DFT results

We ran PET-OMat-S (machine-learned potential) on IrNiCuAl3 in P4mm (remark: without LO-TO splitting) and found that its top optical phonon is 376 cm-1.
When rhombohedral lanthanum orthoferrite is calculated with WC, the net moment is 0.7 μB/atom. In experiments on LaFeO3 (orthorhombic perovskite, Pnma), the saturation moment per atom is 0.0088 μB (single crystal, in a saturating field, weak ferromagnetic moment of canted antiferromagnet, bulk).